IrAuCu2 (space group No. 160); r2SCAN; density of states within about 0.2 eV of the Fermi level: 0.614 states/eV per atom; mean Fermi velocity: 4.523 10⁵ m/s
Lu2NiZnSi2 (space group Pmm2); HISS; density of states within about 0.2 eV of the Fermi level: 0.388 states/eV per atom
YCuC2 (space group Amm2); r2SCAN; density of states within about 0.2 eV of the Fermi level: 0.206 states/eV per atom; mean Fermi velocity: 5.542 10⁵ m/s; Drude plasma energy (mean over directions): 3.898 eV; resistivity times mean free path, ρλ (mean over directions): 20.21 10⁻¹⁶ Ω m²
MgSc3Ag2 (space group No. 123); OFR2; density of states within about 0.2 eV of the Fermi level: 0.871 states/eV per atom